First-principles data

Compound & Case & Theory & Remark & Energy of mixing from HfSn2SSe5 and HfSn2STe5 as such sheets [meV/atom] \\
\hline
HfSn$_{2}$STe$_{3}$Se$_{2}$ & 2D sheet & DFT (PBE) & doubtful: it includes the strain energy of another functional's geometry & 24.27 \\